{"compound": "Ba4CaAl5Sn", "space_group": "P-6m2, #187", "system": "V_{Al} (q = 0) (3-fold site), 33-atom cell", "method": "r²SCAN+SOC", "remark": "doubtful: the average over energy may be far from the value at the Fermi level itself, and can even change the other way", "density of states within about 0.4 eV of the Fermi level [states/eV per atom]": 0.331}
{"compound": "Ge13C", "space_group": "I-4m2, #119", "system": "Ga_{Ge} (site 4 of 7), 1 in 26", "method": "r²SCAN", "density of states within about 0.4 eV of the Fermi level [states/eV per atom]": 0.126}
{"compound": "L12 AuCu3", "space_group": "Pm-3m, #221", "system": "Li_{Au}, 1 in 8", "method": "HSE", "density of states within about 0.4 eV of the Fermi level [states/eV per atom]": 0.221}
{"compound": "ZrMo3S7Te", "space_group": "P3m1, #156", "system": "V_{S} (q = 0) (site 6 of 7), 36-atom cell", "method": "GFN1-xTB (tight binding)", "remark": "doubtful: it relaxed to a cell whose proportions differ from the given one's by over 8%", "density of states within about 0.4 eV of the Fermi level [states/eV per atom]": 0.207}